Calculated properties

| crystal | space group | case | method | result |
|---|---|---|---|---|
| TaNb₂W₄Al | P4/mmm | - | LDA | mean density of states in a window of roughly ±0.2 eV centred on EF 0.899 states/eV per atom |
| LiLaMgP₂ | Pmmm | - | PBE | mean density of states in a window of roughly ±0.2 eV centred on EF 0.311 states/eV per atom |
| RuIr | P6̄m2 | ε_biax = +1% in the (101̄0) plane | SCAN | mean density of states in a window of roughly ±0.2 eV centred on EF 0.828 states/eV per atom; mean Fermi velocity ⟨vF⟩ 5.832 10⁵ m/s |
| Ta2ZnSi | Pmmm | - | SCAN | mean density of states in a window of roughly ±0.2 eV centred on EF 0.413 states/eV per atom |
| CrHI | P6₃/mmc | - | BLYP | mean density of states in a window of roughly ±0.2 eV centred on EF 0.266 states/eV per atom; spin polarisation of the electronic states near the Fermi level 100 %; highest spin moment of any atom 3.704 μB |
| FeCoNi₂B₄ | Pm | -2.4% [100] uniaxial strain | PBE | mean density of states in a window of roughly ±0.2 eV centred on EF 0.416 states/eV per atom; strain energy 5.264 meV per atom; uniaxial tensile stress (negative in compression) -9.081 GPa |
| SnPb₅Si₂ | P3m1 | pressurized to 3 GPa | PBE | mean density of states in a window of roughly ±0.2 eV centred on EF 0.240 states/eV per atom |
| Mn₃Fe₃GaBi | P6̄m2 | uniaxially strained by -3% along [0001], zero transverse strain | AM05 | mean density of states in a window of roughly ±0.2 eV centred on EF 0.863 states/eV per atom; spin polarisation of the electronic states near the Fermi level 16.89 %; highest spin moment of any atom 2.049 μB |